Simulation summary

## reaction Ru(dmbd)(CO)2* → Ru(dmbd)(CO)* + CO* on Ru(10-11), dmbd: 2,3-dimethylbutadiene
harmonic transition-state theory on rev-vdW-DF2 results
remark: this method missed its lab check on barriers
log10(k<sub>f</sub>/s⁻¹) at 200 °C: 10.3
log10(k<sub>f</sub>/s⁻¹) at 300 °C: 10.9
log10(k<sub>f</sub>/s⁻¹) at 400 °C: 11.3
300 °C reverse rate constant per site at unit coverages, log10(k/s⁻¹): 5.8

## CH<sub>3</sub>NHCHCH<sub>2</sub>(a) → CH<sub>3</sub>NHCCH<sub>2</sub>(a) + H(a) on the Rh(111) facet
harmonic transition-state theory on RPBE//rev-vdW-DF2 results
log10(k<sub>f</sub>/s⁻¹) at 200 °C: 6.6
log10(k<sub>f</sub>/s⁻¹) at 300 °C: 7.7
log10(k<sub>f</sub>/s⁻¹) at 400 °C: 8.5
300 °C reverse rate constant per site at unit coverages, log10(k/s⁻¹): 7.7
log10 of the reaction probability per gas-surface collision at 300 °C: -5.0

## Mo–Cl bond scission of MoCl* to Mo* + Cl* over Mo(321)
harmonic transition-state theory on RPBE//rev-vdW-DF2 results
log10(k<sub>f</sub>/s⁻¹) at 200 °C: 10.3
log10(k<sub>f</sub>/s⁻¹) at 300 °C: 10.8
log10(k<sub>f</sub>/s⁻¹) at 400 °C: 11.1
300 °C reverse rate constant per site at unit coverages, log10(k/s⁻¹): 9.4

## c-[CH(O)CHCH<sub>2</sub>CH<sub>2</sub>CHCH]* + O* → c-[CH(O)CHCH<sub>2</sub>CHCHCH]* + OH* on Ir(211)
harmonic transition-state theory on optB88-vdW//rev-vdW-DF2 results
remark: the same calculation in rev-vdW-DF2 missed its lab check on barriers
log10(k<sub>f</sub>/s⁻¹) at 200 °C, per site at unit coverages: -1.7
log10(k<sub>f</sub>/s⁻¹) at 300 °C, per site at unit coverages: 0.8
log10(k<sub>f</sub>/s⁻¹) at 400 °C, per site at unit coverages: 2.6
300 °C reverse rate constant per site at unit coverages, log10(k/s⁻¹): -2.7